With HSE03, we obtain for Au12In3Sb (Fmm2) (remark: doubtful: it includes the strain energy of another functional's geometry) an enthalpy of mixing ΔH_mix from the Pmmn end members Au₃In and Au₃Sb of -6.933 meV per atom. Calculations on InAu₆Sb (Pmm2, No. 25) with HSE06 (remark: doubtful: it includes the strain energy of another functional's geometry) yield an enthalpy of mixing ΔH_mix from the Pmmn end members Au₃In and Au₃Sb of -5.382 meV per atom.